compound & space group & functional & field gradient Vzz (Zn) [×10²¹ V/m²] & field gradient's asymmetry (Zn) & quadrupole coupling size (Zn) [MHz] & highest NQR line (Zn) [MHz] \\
\hline
orthorhombic Zr3Ag4Zn2 & Cccm & DFT-r2SCAN & 5.65 & 0.29 & 16.7 & 4.92 \\